Computed values

Compound  Symmetry  System  Functional  Calculated bandgap [eV]
PbZnSn2Se4  #47  -  HISS  0.0
Au3AsSe4  P-43m  on the lattice of Ag3AsSe4  PBEsol  0.0
MnP-type nickel germanide  -  -1% biaxial strain in the (001) plane  HSE06  0.0
Rb2CdSnCl6  #148  -  HSE06  3.0
barium zincate (BaZnO2)  #152  -3.6% uniaxial strain along [0001]  PBEsol  2.6
CrAlS3  #36  on the lattice of CrAlSe3  r²SCAN  1.3
K3Sc2AlSb3H3  #146  -  HSE06  2.2
Pb4STe3  R-3m  -  r²SCAN  0.9